Ba2ZnGa3Ge4 in P-4m2
functional: r2SCAN
imaginary part of the interband dielectric function at 3 eV: 20
imaginary part of the interband dielectric function at 5 eV: 6.9